Simulation summary

crystal; symmetry; theory; number of electrons in occupied 3d states per Ni atom; EF-referenced center of mass of the occupied Ni 3d partial DOS [eV]; number of electrons in occupied 4s states per As atom; EF-referenced center of mass of the occupied As 4s partial DOS [eV]; number of electrons in occupied 4p states per As atom; EF-referenced center of mass of the occupied As 4p partial DOS [eV]
SrNi2AsP; I4mm; r2SCAN; 8.9; -2.34; 1.7; -11.74; 4.1; -3.85